| compound | space group | case | method | remark | result |
|---|---|---|---|---|---|
| tetragonal La₅CS₄ | I4/m | (110) facet, 19.3 Å thick layer | GGA-PBEsol | - | E_vac − E_F 2.53 eV |
| cubic YRhSb | F4̄3m | (110) facet, 9.1 Å thick layer | AM05 | - | density of states N(E) averaged over approximately E_F ± 0.2 eV 0.741 states/eV per atom |
| RhZnSb | F-43m | neutral Zn vacancy, 24-atom cell, from the pure elements | r2SCAN+rVV10+SOC | doubtful: it includes the strain energy of another functional's geometry | formation energy 1.08 eV |
| rhombohedral YHfN₂ | R3̄m | - | r2SCAN+SOC | - | formation energy -1.99 eV atom⁻¹ |
| Sc5Ru4Rh | P4/mmm | - | optB88-vdW | - | density of states N(E) averaged over approximately E_F ± 0.2 eV 0.727 states/eV per atom |
| monoclinic Pb₃Se₂Te | P2/m | (110) facet, 11.4 Å thick layer | HSE | - | average nearest-neighbor distance ⟨d_NN⟩ 2.924 Å; slab thickness d between the centres of the outermost atoms 10.64 Å; minimum atomic pair distance r_min 2.756 Å |
| Mg3V2O8 | Cmce | Ca substituting for Mg (site 2 of 2), 1 in 6 | r²SCAN | doubtful | substitution energy E_sub -0.43 eV |
| monoclinic K₂CdAsH | P2₁/m | neutral Cd self-interstitial (Cdᵢ), 30-atom supercell | HSE | - | maximum host-atom displacement 2.124 Å |